Simulation summary

Q: What does r2SCAN-L give for ZrSSe (space group Pnma) (remark: doubtful: it includes the strain energy of another functional's geometry)?
A: The enthalpy of formation is -1.56 eV atom⁻¹.

Task: estimate the GGA-PBEsol result for Sc2SeTe (space group R-3m).
Answer: wavenumber of the lowest-lying optical phonon at the Brillouin zone centre (negative if imaginary) 123.1 cm^-1, phonon contribution to the basal-plane electrical resistivity at 300 K 42.48 μΩ-cm, phonon-limited resistivity along the c axis at 300 K 136.2 μΩ-cm, electron-phonon coupling constant λ 0.416 and mean free path l_e of conduction electrons at 300 K 4.233 nm

Q: What does r²SCAN give for In2Al3As5 (space group R3m)?
A: The wavenumber of the lowest-lying optical phonon at the Brillouin zone centre (negative if imaginary) is 37.32 cm^-1, the average lattice thermal conductivity at 300 K is 22.53 W/m·K, the κ_lat ⊥ c at 300 K is 27.04 W/m·K, the lattice thermal conductivity in the c direction at 300 K is 13.52 W/m·K and the Tr(κ_L)/3 at 300 K with zero isotopic mass variance is 22.56 W/m·K.

Q: What does BEEF-vdW give for Ba2CdAl2O6 (space group C2/m) (remark: doubtful)?
A: The directionally averaged hole effective mass (harmonic mean) is 1.928 m0.

Q: What does PBEsol+DMFT give for RuP4 (space group C2221)?
A: The maximum PM-phase persistent d-shell moment is 0.000 Bohr magnetons and the instantaneous d-shell moment (maximum over sites) is 1.348 Bohr magnetons.

Task: estimate the r2SCAN+D3(BJ) result for TiSnS4 (space group P-3m1) ((0001) biaxial strain, ε = +2.25%).
Answer: atomic volume 21.7 A^3/atom

Q: What does GFN1-xTB (tight binding) give for SnGe3 (space group P-4m2) ((001) biaxial strain, ε = -0.5%)?
A: The energy relative to the unstrained structure is 0.361 meV/atom and the mean in-plane stress (negative in compression) is -0.436 GPa.

Task: estimate the DFT-LDA result for ScZn2 (space group P-62m) (remark: doubtful: it includes the strain energy of another functional's geometry).
Answer: enthalpy of formation -0.37 eV atom⁻¹